First-principles data

HSE06//r2SCAN+rVV10 predicts that HCl/Si(100) at a coverage of 0.8 HCl per nm², starting from the clean p(2×2) buckled-dimer surface (1.18 nm² cell) (remark: r2SCAN+rVV10 missed its lab check on level shifts) has a modification-induced vacuum level shift, measured against the potential deep inside the slab of 0.09 eV.
HSE06 on r2SCAN geometries gives Br_Se at the (111) CTB in cubic zinc(II) selenide (ZnSe) in F-43m, no. 216 (a rotation twin, charge +1) (remark: not checked against measurements) a dopant segregation energy at the site closest to the fault plane, taken from the side of the polar fault with the lower dopant energy, negative values meaning segregation is favored of -0.009 eV.
HISS predicts that a Ge dangling bond (backed by two Ge and one O) near the interface of GeO2 on Ge(001) (0.9 Å into the Ge from interface 1, total charge 0, reaction: Ge• + H2O → Ge-OH + H) (remark: one path at one site in one model; the released atom ends up bonded, not free; an end point may not be fully relaxed; more than one step, with one saddle converged; not checked against measurements) has a transition-state energy relative to the isolated neutral dangling bond and gas-phase H2O of 2.00 eV.
r2SCAN meta-GGA gives an O atom (bonded to 1 Ga and 2 Zn at 1.88 to 1.91 Å) in amorphous indium gallium zinc oxide with an atomic ratio of In:Ga:Zn = 2:1:1 (defect-free, quenched sample 5) (remark: such values missed their lab check; a learned potential made the glass) a C_Q (e²qQ/h) of ¹⁷O of 4.79 MHz and an EFG tensor asymmetry of 0.72.
DFT-LDA predicts that wurtzite Al0.75Sc0.25N co-doped with Be on 2.08% of cation sites and O on 2.08% of anion sites (stress-free, one quasi-random Al35Sc12BeN47O cell) (remark: the same calculation in r2SCAN+rVV10 missed its lab check) has a kt² of 20.3 %.
HSE06+rVV10 on r2SCAN+rVV10 geometries predicts that a single Pb atom on free-standing graphene with an N-doped divacancy (4 rim C atoms replaced by N) (remark: the same calculation in r2SCAN+rVV10 missed its lab check) has a binding strength at the deepest site, measured from the isolated atom (positive if bound) of 4.65 eV, a transition-state energy for penetration relative to the free atom of 0.37 eV, a lowest-energy-site energy with respect to an adatom on the pristine monolayer of -4.19 eV and an ETS for penetration vs. adatom on the pristine sheet of 0.83 eV.
r2SCAN+rVV10 predicts that the reaction O-H* + HfI4 → O-HfI3* + HI at a full inhibitor layer of (dimethylamino)trimethylsilane (bound by SiMe3(NMe2) + H* → SiC3H9* + C2H7N; 2.5 per nm²), less one molecule per cell, on OH-terminated amorphous HfO2 (6.7 OH nm⁻²) (1.19 nm² cell) (remark: not checked against measurements; one patch of a glass that a learned potential made) has an energy change of reaction from isolated reactants to adsorbed products of -1.98 eV and a reaction energy from the separated reactants to the separated products of -1.48 eV.
a collision-limit estimate on r2SCAN-D4//PBE0-D3(BJ) predicts that the gas-phase reaction Sn(iPr)4 → Sn(iPr)3 + iPr (remark: not checked against measurements) has a log10 k∞ (s⁻¹), upper bound, 200 °C of -3.4, a log10 k∞ (s⁻¹), upper bound, 300 °C of 0.8 and a log10 k∞ (s⁻¹), upper bound, 400 °C of 3.7.
ωB97M-V//ωB97X-D3(BJ) gives gaseous CF3CH=CHF (name: (E)-1,3,3,3-tetrafluoropropene) (remark: the ion is at best metastable) a C 2p AO contribution to the excess-electron MO (optimized anion) of 78 %, a F 2p AO contribution to the excess-electron MO (optimized anion) of 10 %, a C 2s AO contribution to the excess-electron MO (optimized anion) of 5 %, a proportion of the additional electron's orbital in the relaxed negative ion not described by the free atoms' occupied shells of 5 % and an excess-electron orbital RMS radius (optimised anion) of 1.8 Å.
PBEsol on HSE06 geometries gives the model's 4 Ga atoms bonded to three O and one N in the amorphous SiO2 in a stack of SiO2/GaN system (polar GaN orientations) (remark: atoms' shifts narrowly missed their lab check; one small model of the interface; includes this model's interface dipole) a mean initial-state Ga 2p core-level shift (CLS), referenced to the average BE inside the GaN of -0.74 eV, a minimum initial-state ΔBE(Ga 2p) vs. mean line in the GaN interior of -0.94 eV and a maximum initial-state Ga 2p binding energy with the mean line inside the GaN taken as zero of -0.40 eV.
transition-state theory on optB88-vdW//r2SCAN+rVV10 predicts that tricarbonyl(cycloheptatriene)molybdenum adsorbed on a full inhibitor layer of aniline (bound by aniline → C6H6N* + ½ H2; 2.0 per nm²) on clean W(110) (1.48 nm² cell, gas at 10 Pa) (remark: not checked against measurements; with estimated vibrations) has a log10 of the fractional coverage of physisorbed or chemisorbed intact molecules in equilibrium with the gas at 250 °C, not counting reactions of -6.4.
HSE06 on r2SCAN geometries gives a Zn atom (neighbours O at 1.91, 1.93, 2.09, 2.14 and 2.35 Å; nearest metal In at 2.96 Å; 2.59 Å from the defect) at interstitial H (charge +1; as a hydroxyl; nearest metals Zn at 2.4 Å, Zn at 2.5 Å, Zn at 2.6 Å, In at 2.7 Å and Zn at 2.9 Å) in amorphous InGaZnO4 (remark: such values missed their lab check; a learned potential made the glass; includes a lasting rearrangement of the glass; the sign means little, as η is near 1) a ⁶⁷Zn C_Q of 16.4 MHz and an EFG tensor asymmetry of 0.95.